Simulation summary

Within rVV10, Cl substituting for Te (next to 3 As and 3 Sn) in Sn2As2Te5 (space group P-3m1) (1 in 20) (remark: doubtful) is found to have a net spin moment of the cell of 0.385 μB and a largest spin moment on one atom of 0.031 μB. Within r2SCAN+rVV10, a neutral Al monovacancy in FeAlF6 (space group R-3) (cell size N_atoms = 32) is found to have a net spin moment of the cell of 17 μB and a largest spin moment on one atom of 4.218 μB. Mn on the Bi site in Bi2Sb2SeTe5 (space group C2/m) (substitution level 1/6) was studied in rVV10, where its net spin moment of the cell equals 4 μB and its largest spin moment on one atom equals 3.934 μB. Co substituting for Te in InSiTe3 (space group P-31m) (1 in 18) was studied in r2SCAN+rVV10, where its net spin moment of the cell equals 1 μB and its largest spin moment on one atom equals 1.509 μB. Within LDA, a neutral N monovacancy (next to 4 Al) in GaAl2N3 (space group I-4m2) (cell size N_atoms = 54) is found to have a net spin moment of the cell of 0.999 μB and a largest spin moment on one atom of 0.043 μB. Bi on the S site (site 1 of 3) in orthorhombic CZGS (substitution level 1/16) was studied in GAM, where its net spin moment of the cell equals 1 μB and its largest spin moment on one atom equals 0.274 μB. Within r2SCAN, Ag on the Pd site in KNaPdSe2 (space group Cmc21) (substitution level 1/6) is found to have a net spin moment of the cell of 1 μB and a largest spin moment on one atom of 0.183 μB. C substituting for N (next to 1 Ge, 1 Hf and 2 Si) in HfGe3Si2N8 (space group C2/m) (1 in 16) was studied in PBEsol+SOC, where its net spin moment of the cell equals 0.933 μB, its largest spin moment on one atom equals 0.304 μB and its largest orbital moment on one atom, in size equals 0.003 μB. Within PBEsol, Fe substituting for Ti in Ti3NbN4 (space group Pm-3m) (1 in 12) (remark: doubtful) is found to have a net spin moment of the cell of 3.225 μB. Zn on the Al site (4-fold site) in C2A (space group Fmmm) (substitution level 1/8) was studied in HSE06 (remark: doubtful), where its net spin moment of the cell equals 0.500 μB and its largest spin moment on one atom equals 0.121 μB. A neutral Ba monovacancy in BaMgO2 (space group P3121) (cell size N_atoms = 36) was studied in r2SCAN, where its net spin moment of the cell equals 2 μB and its largest spin moment on one atom equals 0.271 μB. Within r2SCAN, Mn on the Sc site (4-fold site) in Sc3Al3N2O6 (space group C2/m) (substitution level 1/6) is found to have a net spin moment of the cell of 4 μB and a largest spin moment on one atom of 3.427 μB.